{"compound": "Pb4SnTe5", "space_group": "C2/m, #12", "system": "+1% biaxial strain in the (100) plane, other dimensions held", "method": "MACE-MPA-0 (machine-learned potential)", "strain energy [meV atom⁻¹]": 1.898, "average in-plane stress (tensile positive) [GPa]": 0.855}
{"compound": "Al4Sb3P", "space_group": "P-43m", "system": "-1% biaxial strain in the (001) plane", "method": "GLLB-SC", "calculated band gap [eV]": 1.59}
{"compound": "YbSi", "space_group": "Cmcm, #63", "system": "+1.6% uniaxial strain along [100]", "method": "PBEsol", "applied uniaxial stress (σ > 0 for tension) [GPa]": 1.362}
{"compound": "Ga3P2Sb", "space_group": "P2/m, #10", "method": "LDA", "remark": "doubtful: it includes the strain energy of another functional's geometry", "heat of formation [eV per atom]": 0.02}
{"compound": "ordered In0.5Ga0.5AlO3", "space_group": "R3, #146", "system": "+1.6% uniaxial strain along [0001]", "method": "HSE06@PBE", "calculated direct band gap [eV]": 4.614}
{"compound": "Hf3ZrSe3STe4", "space_group": "Cm", "system": "+1.6% uniaxial strain along [010]", "method": "PBE+D3(BJ)", "cell volume per atom [A^3/atom]": 26.6}
{"compound": "Sr3Co2O5Br2", "space_group": "I4/mmm, #139", "method": "PBEsol", "heat of formation [eV per atom]": -1.98}
{"compound": "ordered InP0.75As0.25", "space_group": "R3m, #160", "system": "-2% biaxial strain in the (0001) plane", "method": "PBEsol", "lattice parameter a [Å]": 4.110, "c-axis length [Å]": 41.61, "crystal density [g/cc]": 5.132, "mean nearest-neighbour distance [Å]": 2.536, "distance from arsenic to the closest atom in its first coordination shell [Å]": 2.575, "longest As–X distance (X = first-shell neighbor) [Å]": 2.622}
{"compound": "ordered Mg0.75Zn0.25O", "space_group": "P-43m, #215", "system": "-1.5% biaxial strain in the (001) plane, other dimensions held", "method": "PBE", "lowest zone-center optical phonon frequency (negative if imaginary) [cm-1]": 175.3, "average high-frequency dielectric constant": 3.324, "isotropically averaged refractive index n(λ → ∞)": 1.823, "refractive index difference ne − no": -0.003}
{"compound": "HfZr2CN2", "space_group": "P3m1", "system": "-2% biaxial strain in the (11-20) plane", "method": "PBE", "lattice strain perpendicular to the (11-20) planes [%]": 1.260}
{"compound": "AuCo4In3", "space_group": "P-6m2", "system": "at 7.5 GPa", "method": "MACE-MPA-0 (machine-learned potential)", "cell volume per atom [A^3/atom]": 16.1}
{"compound": "willemite-II Si3N4", "system": "-4.5% biaxial strain in the (110) plane", "method": "GLLB-SC", "remark": "doubtful", "hole conductivity effective mass (directional harmonic mean) [mₑ]": 1.298}